Simulation summary

1. SrCdBiH (P-3m1): PBEsol, Reuss's bound at 300 K BR (300 K, PBEsol) 32.7 GPa
2. Zr5CuSb3 (P63/mcm): PBEsol, Reuss's bound at 300 K BR (300 K, PBEsol) 124.1 GPa
3. HgPb5Bi2 (I4/mmm): PBEsol, Reuss's bound at 300 K BR (300 K, PBEsol) 43.9 GPa
4. Ga3Al4Si3As6 (R3m): PBEsol, Reuss's bound at 300 K BR (300 K, PBEsol) 71.2 GPa
5. Th2MoC2 (I4/mmm): PBEsol, Reuss's bound at 300 K BR (300 K, PBEsol) 140 GPa
6. LiPd2Ga3 (P-3m1): PBEsol, Reuss's bound at 300 K BR (300 K, PBEsol) 105.9 GPa
7. Ir5Zn2GeB2 (P4/mbm): PBEsol, Reuss's bound at 300 K BR (300 K, PBEsol) 253.9 GPa
8. L12 TiPt3: PBEsol, Reuss's bound at 300 K BR (300 K, PBEsol) 256.4 GPa
9. Th2Mo2C3 (C2/m): PBEsol, Reuss's bound at 300 K BR (300 K, PBEsol) 168 GPa
10. BeB2C2 (Pmmn): PBEsol, Reuss's bound at 300 K BR (300 K, PBEsol) 163.5 GPa
11. Zr2SnB2 (P-6m2): PBEsol, Reuss's bound at 300 K BR (300 K, PBEsol) 153.6 GPa
12. Rh3Te4 (C2/m): PBEsol, Reuss's bound at 300 K BR (300 K, PBEsol) 97 GPa
13. LuNiCu4 (F-43m): PBEsol, Reuss's bound at 300 K BR (300 K, PBEsol) 132 GPa
14. Mo4Ni3Al5B4 (Pmmm): PBEsol, Reuss's bound at 300 K BR (300 K, PBEsol) 201 GPa
15. LaNiPH2 (P63/mmc): PBEsol, Reuss's bound at 300 K BR (300 K, PBEsol) 103 GPa